Simulation summary

[r2SCAN+rVV10] Li₂AgVS₄ (P-42m): mean Bader charge (Li) = 0.88 e, mean Bader charge (Ag) = 0.42 e, mean Bader charge (V) = 1.57 e, mean Bader charge (S) = -0.94 e
[r2SCAN] Sr₂ScVO₆ (Fm-3m): mean Bader charge (Sr) = 1.64 e, mean Bader charge (Sc) = 2.07 e, mean Bader charge (V) = 2.40 e, mean Bader charge (O) = -1.29 e
[r2SCAN] NaBaPaO₄ (Imma): mean Bader charge (Na) = 0.88 e, mean Bader charge (Ba) = 1.56 e, mean Bader charge (Pa) = 2.87 e, mean Bader charge (O) = -1.33 e
[r2SCAN] Sc₃HfP₄ (Cmmm): mean Bader charge (Sc) = 1.69 e, mean Bader charge (Hf) = 1.91 e, mean Bader charge (P) = -1.74 e
[r2SCAN] Al₁₇O₂₁N₃ (P1): mean Bader charge (Al) = 2.57 e, mean Bader charge (O) = -1.73 e, mean Bader charge (N) = -2.43 e
[r2SCAN] ScPtGaSi (Cmc2₁): mean Bader charge (Sc) = 1.58 e, mean Bader charge (Pt) = -1.78 e, mean Bader charge (Ga) = 0.08 e, mean Bader charge (Si) = 0.12 e
[r2SCAN] ScRhZn (P-62m): mean Bader charge (Sc) = 1.56 e, mean Bader charge (Rh) = -1.41 e, mean Bader charge (Zn) = -0.14 e
[r2SCAN+rVV10] Y₂InS (R3m): mean Bader charge (Y) = 1.54 e, mean Bader charge (In) = -1.33 e, mean Bader charge (S) = -1.75 e